Calculated properties

We ran MACE-MPA-0 (machine-learned potential) on intermetallic MnFePt6Ni (space group Fmm2) and found that its shear modulus (Hill average) is 79.12 GPa, its Young's modulus (Hill average) is 212.2 GPa, its highest zone-centre vibration of the computed cell is 243.0 cm⁻¹, its energy of mixing from Mn2Pt6Ni and Fe2Pt6Ni in the Fmmm structure is 5.982 meV/atom, its Poisson's ratio (Hill average) is 0.341 and its longitudinal speed of sound in a polycrystal is 4.413 km/s.